Calculated properties

At the r2SCAN level, the carbon–phosphorus complex (C_Si–P_Si) in beta-Si3N4 (charge 0, C1 symmetry, atom: the defect's P, with 4 N as neighbours) shows a largest principal self-force constant with all other atoms frozen of 67.4 eV/Å², a second-largest eigenvalue of the single-atom Hessian (all other atoms frozen) of 38.8 eV/Å² and a minimum principal value of the onsite force-constant tensor Φii (all other atoms clamped) of 36.4 eV/Å².
According to r2SCAN, the gold–fluorine complex (Au_Si–F_i) in Si (charge -1, C1 but nearly Cs symmetry, atom: the defect's F, with 1 Si as neighbours) has a largest principal self-force constant with all other atoms frozen of 28.6 eV/Å², a second-largest eigenvalue of the single-atom Hessian (all other atoms frozen) of 2.54 eV/Å² and a minimum principal value of the onsite force-constant tensor Φii (all other atoms clamped) of 1.16 eV/Å².
According to r2SCAN, the nitrogen–nitrogen complex (N_O–N_O) in monoclinic HfO2 in P2_1/c, #14 (charge +1, at a 3-fold site of O, C1 symmetry, atom: one of the defect's two N, with 1 N, 3 Hf and 3 O as neighbours) has a largest principal self-force constant with all other atoms frozen of 34.6 eV/Å², a second-largest eigenvalue of the single-atom Hessian (all other atoms frozen) of 17.4 eV/Å² and a minimum principal value of the onsite force-constant tensor Φii (all other atoms clamped) of 11.0 eV/Å².
According to r2SCAN, interstitial F next to interstitial H in monoclinic ZrO2 in P21/c (charge 0, C1 symmetry, atom: the defect's F, with 3 Zr and 6 O as neighbours) (remark: the structure may be metastable in r2SCAN) has a largest principal self-force constant with all other atoms frozen of 15.1 eV/Å², a second-largest eigenvalue of the single-atom Hessian (all other atoms frozen) of 9.90 eV/Å² and a minimum principal value of the onsite force-constant tensor Φii (all other atoms clamped) of 3.54 eV/Å².
At the r2SCAN level, the nitrogen–hydrogen complex (N_O–H_i) in α-quartz SiO2 (charge +1, C1 symmetry, atom: the defect's H, with 1 N as neighbours) shows a largest principal self-force constant with all other atoms frozen of 38.4 eV/Å², a second-largest eigenvalue of the single-atom Hessian (all other atoms frozen) of 4.62 eV/Å², a minimum principal value of the onsite force-constant tensor Φii (all other atoms clamped) of 0.78 eV/Å² and a H − D isotopic difference in harmonic zero-point vibrational energy (ZPVE) of 83 meV.
According to r2SCAN, the nitrogen–oxygen complex (N_C–O_C) in 4H-SiC (4H polytype, charge +1, C1 symmetry, atom: the defect's O, with 3 Si as neighbours) has a largest principal self-force constant with all other atoms frozen of 18.9 eV/Å², a second-largest eigenvalue of the single-atom Hessian (all other atoms frozen) of 17.3 eV/Å² and a minimum principal value of the onsite force-constant tensor Φii (all other atoms clamped) of 6.51 eV/Å².
According to r2SCAN, the aluminum–fluorine complex (Al_Ga–F_i) in GaN (charge +1, Cs symmetry, atom: the defect's F, with 1 N and 1 Al as neighbours) has a largest principal self-force constant with all other atoms frozen of 26.8 eV/Å², a second-largest eigenvalue of the single-atom Hessian (all other atoms frozen) of 4.56 eV/Å² and a minimum principal value of the onsite force-constant tensor Φii (all other atoms clamped) of 1.01 eV/Å².
According to r2SCAN, the sulfur–oxygen complex (S_Ge–O_i) in Ge (at the measured lattice, charge 0, C1 symmetry, atom: the defect's S, with 3 Ge as neighbours) has a largest principal self-force constant with all other atoms frozen of 13.0 eV/Å², a second-largest eigenvalue of the single-atom Hessian (all other atoms frozen) of 8.53 eV/Å² and a minimum principal value of the onsite force-constant tensor Φii (all other atoms clamped) of 1.38 eV/Å².
According to r2SCAN, the carbon–nitrogen complex (C_Al–N_O) in corundum (Al2O3) (charge 0, C1 symmetry, atom: the defect's C, with 1 N and 2 O as neighbours) has a largest principal self-force constant with all other atoms frozen of 70.3 eV/Å², a second-largest eigenvalue of the single-atom Hessian (all other atoms frozen) of 44.7 eV/Å² and a minimum principal value of the onsite force-constant tensor Φii (all other atoms clamped) of 23.6 eV/Å².
At the r2SCAN level, a vacancy of Zn next to interstitial H in InGaZnO4 in P2/m (Ga and Zn ordered in rows, charge -1, Cs symmetry, atom: the defect's H, with 1 O as neighbours) shows a largest principal self-force constant with all other atoms frozen of 43.5 eV/Å², a second-largest eigenvalue of the single-atom Hessian (all other atoms frozen) of 2.19 eV/Å², a minimum principal value of the onsite force-constant tensor Φii (all other atoms clamped) of 1.88 eV/Å² and a H − D isotopic difference in harmonic zero-point vibrational energy (ZPVE) of 86 meV.